Computed values

| Crystal | Symmetry | System | Theory | Result |
|---|---|---|---|---|
| LaBiFe2O6 | P4/mmm | - | PBEsol | cell parameter a 3.807 Å; c 7.612 Å; theoretical density 8.362 g/cm^3; average nearest-neighbour interatomic distance 2.059 Å |
| NbSF2 | P4/mmm | -1.5% biaxial strain in the (001) plane | PBEsol | cell parameter a 3.991 Å; c 4.686 Å; theoretical density 3.626 g/cm^3; average nearest-neighbour interatomic distance 2.082 Å; minimum first-shell coordination distance d_min of Nb 1.996 Å; d_max from Nb to its first coordination shell 1.996 Å |
| RbC8 | P6/mmm | -1% biaxial strain in the (0001) plane | PBEsol | cell parameter a 4.909 Å; c 5.626 Å; theoretical density 2.568 g/cm^3; average nearest-neighbour interatomic distance 1.609 Å; minimum first-shell coordination distance d_min of Rb 3.150 Å; d_max from Rb to its first coordination shell 3.150 Å |
| HfO6Sr2Zr | Amm2 | - | PBE | cell parameter a 8.308 Å; lattice constant b 5.872 Å; c 5.904 Å; theoretical density 6.238 g/cm^3; average nearest-neighbour interatomic distance 2.185 Å |
| AgMnO4Sc | Pmc21 | - | PBE+U | cell parameter a 3.057 Å; lattice constant b 11.08 Å; c 9.432 Å |
| C2GeSi | R3m | - | PBE | cell parameter a 3.181 Å; c 16.30 Å; theoretical density 4.353 g/cm^3; average nearest-neighbour interatomic distance 1.778 Å |
| CuSn2ZnO4 | P4mm | at 2 GPa | r2SCAN+rVV10 | cell parameter a 3.785 Å; c 7.565 Å; theoretical density 6.594 g/cm^3; average nearest-neighbour interatomic distance 2.024 Å |
| Ca2Pb3Sb2Sn | P-4m2 | - | PBE | cell parameter a 4.950 Å; c 9.544 Å; theoretical density 7.556 g/cm^3; average nearest-neighbour interatomic distance 3.422 Å; minimum first-shell coordination distance d_min of Sn 3.406 Å; d_max from Sn to its first coordination shell 3.500 Å |
| Al6As2PSb3 | Cm | - | PBEsol | cell parameter a 7.205 Å; lattice constant b 12.48 Å; c 7.230 Å; theoretical density 3.834 g/cm^3; average nearest-neighbour interatomic distance 2.480 Å; angle β between the conventional lattice vectors a and c 109.4 degrees |
| Ru5TiW4 | P4/mmm | - | r2SCAN | cell parameter a 2.870 Å; c 17.89 Å; theoretical density 14.52 g/cm^3; average nearest-neighbour interatomic distance 2.689 Å; minimum first-shell coordination distance d_min of W 2.728 Å; d_max from W to its first coordination shell 2.870 Å |
| In2SSe | Pm | +2.4% biaxial strain parallel to (001) | PBE+D3(BJ) | cell parameter a 7.016 Å; lattice constant b 4.054 Å; c 16.21 Å; theoretical density 4.956 g/cm^3; average nearest-neighbour interatomic distance 2.605 Å; minimum first-shell coordination distance d_min of S 2.559 Å |
| CuCo5O8 | R-3m | - | PBE+U | cell parameter a 5.767 Å; c 14.29 Å |
| FeCoPtNi | Pmmm | -0.75% uniaxial strain along [010] | PBEsol | cell parameter a 3.602 Å; lattice constant b 3.589 Å; c 3.703 Å; theoretical density 12.78 g/cm^3; average nearest-neighbour interatomic distance 2.543 Å; minimum first-shell coordination distance d_min of Ni 2.543 Å |
| C2Se2Zn | Pc | - | PBEsol | cell parameter a 5.231 Å; lattice constant b 4.406 Å; c 6.840 Å; theoretical density 5.454 g/cm^3; average nearest-neighbour interatomic distance 1.814 Å; angle β between the conventional lattice vectors a and c 107.2 degrees |
| ClGe4H4N | - | 2D sheet | PBEsol | cell parameter a 4.740 Å; lattice constant b 6.815 Å; distance between the outermost atomic planes 4.116 Å |
| Al4Co2MnNi | Pmmm | Pmmm site ordering | PBEsol | cell parameter a 2.821 Å; lattice constant b 5.672 Å; c 5.785 Å; theoretical density 6.090 g/cm^3; average nearest-neighbour interatomic distance 2.457 Å |